Calculated properties

Q: What does DFT (r2SCAN) give for Si diffusion along the Σ5 (210)[001] symmetric tilt grain boundary in fcc Ir (remark: this method missed its lab check)?
A: The migration energy of the Si–vacancy pair on Ir sites along [001] is 1.36 eV, the migration energy of the Si–vacancy pair on Ir sites along [1-20] is 2.07 eV, the Si interstitial(cy) migration barrier along [001] is 1.82 eV and the Si interstitial(cy) migration barrier along [1-20] is 2.20 eV.